First-principles data

AlN(10-10), with one NH2 on each top Al and one H on each top N, band of the wag of NH2 bonded to Al (mixed with the rock of NH2 bonded to Al; the higher in wavenumber of 2 such; one mode per cell) at the reacting site before the step N-H* + N-Hf(NH2)3* → (N)2Hf(NH2)2* + NH3 (earlier: HfCl4 binds at N-H and loses Cl as HCl, then NH3 replaces the grafted group's Cl with NH2, releasing HCl (three times)), 0.9 nm² cell by r²SCAN+rVV10 => harmonic wavenumber 674 1/cm